First-principles data

N₂O/a-SiO₂ with 4.1 surface OH groups per nm², non-dissociative adsorption, θ = 0.69 nm⁻²; RPBE-D3//r2SCAN+rVV10 (remark: the same calculation in r2SCAN+rVV10 missed its lab check; one small patch, and a learned potential made the glass; the surface is metastable, as it has a lower form); Ead (negative values indicate attraction to the surface): -0.34 eV